First-principles data

CoNiCu (P3m1)
functional: r²SCAN
N(E) within ~0.2 eV of EF: 0.903 states/eV per atom
mean Fermi velocity ⟨vF⟩: 3.488 10⁵ m/s
DOS spin polarization near EF: -68.42 %
maximum spin magnetic moment on a single atom: 1.942 μB
energy relative to the P4/nmm phase: 50.38 meV/atom

2H-NbS2 (P63/mmc), +2% uniaxial strain along [11-20]
functional: LDA
N(E) within ~0.2 eV of EF: 0.926 states/eV per atom

LaY2Ni4Zn2 (C2/m)
functional: r²SCAN
N(E) within ~0.2 eV of EF: 0.659 states/eV per atom

PdFe5B2 (Immm)
functional: PBEsol
N(E) within ~0.2 eV of EF: 0.786 states/eV per atom
DOS spin polarization near EF: -42.57 %
Hill shear modulus: 82.68 GPa
Hill Young's modulus EH: 220.1 GPa
maximum spin magnetic moment on a single atom: 2.306 μB
ν_VRH: 0.331

LaAu2Cd2 (I4/mmm)
functional: GAM
N(E) within ~0.2 eV of EF: 0.802 states/eV per atom

CaInSn (P63/mmc), at 1 GPa
functional: PBEsol+D3(BJ)+SOC
N(E) within ~0.2 eV of EF: 0.355 states/eV per atom

CaCdMg4Cu4 (P-1)
functional: PBEsol
N(E) within ~0.2 eV of EF: 0.430 states/eV per atom

ScNb3C2P2 (P3m1), +1% uniaxial strain along [1-100]
functional: HISS
N(E) within ~0.2 eV of EF: 0.174 states/eV per atom
energy relative to the unstrained structure: 1.159 meV/atom
σ_uniaxial (tensile > 0): 2.924 GPa

ZrNi2Sn (P63/mmc)
functional: MS-PBEl
N(E) within ~0.2 eV of EF: 0.666 states/eV per atom

CuSnSb2 (I-42d), at 1.5 GPa
functional: HSE06
N(E) within ~0.2 eV of EF: 0.450 states/eV per atom

ReCo3 (P63/mmc), on the lattice of ReIr3
functional: HSE06
remark: doubtful: the cell isn't fully relaxed
N(E) within ~0.2 eV of EF: 0.440 states/eV per atom
DOS spin polarization near EF: -33.06 %
maximum spin magnetic moment on a single atom: 2.341 μB

VZrCN (R3m), -1% uniaxial strain along [0001]
functional: LDA
N(E) within ~0.2 eV of EF: 0.466 states/eV per atom
mean Fermi velocity ⟨vF⟩: 3.920 10⁵ m/s